{"compound": "m-zirconia", "system": "Cu-for-Zr substitution (CuZr), overall spin moment 1 μB when the defect charge is 0, 0 μB when it is -1", "method": "DD-r2SCAN", "remark": "the spin is unsure; a lower electronic state was found; the host also self-traps holes; such values missed their lab check", "vertical emission energy if radiative (hole capture at charge -1) [eV]": 0.20, "vertical photoionization energy (hole release from charge 0) [eV]": 3.01}
{"compound": "beta-silicon carbide", "system": "N interstitial (N_i), overall spin moment 1 μB when the defect charge is +2, 0 μB when it is +1", "method": "DFT (r2SCAN)", "remark": "the spin is unsure; a lower electronic state was found; such energies were too low in their lab check", "vertical emission energy if radiative (electron capture at charge +2) [eV]": 1.14, "vertical photoionization energy (hole release from charge +2) [eV]": 0.59}
{"compound": "monoclinic hafnium oxide", "space_group": "#14", "system": "W–vacancy complex (WHf–VO), O site in a shell of 3 Hf, mean radius 2.08 Å, charge states -2 and -3 with net moments of 2 μB and 1 μB respectively", "method": "DFT (r2SCAN)", "remark": "the spin is unsure; the host also self-traps holes; such energies were too low in their lab check", "vertical emission energy if radiative (hole capture at charge -3) [eV]": 3.44}
{"compound": "ordered Hf0.5Zr0.5O2", "space_group": "#7", "system": "oxygen divacancy (VO–VO), O sites coordinated by 2 Hf + 1 Zr (mean bond 2.11 Å) and by 2 Hf + 2 Zr (mean bond 2.19 Å), magnetic moment 1 μB for q = +3 and 0 μB for q = +2, q = +3 in its metastable geometry", "method": "hybrid DFT (HSE06)", "remark": "one charge is never the lowest (negative U); the pair isn't bound at some charges; the host also self-traps holes; such energies were too low in their lab check", "vertical emission energy if radiative (hole capture at charge +2) [eV]": 2.55, "vertical photoionization energy (hole release from charge +3) [eV]": 4.52}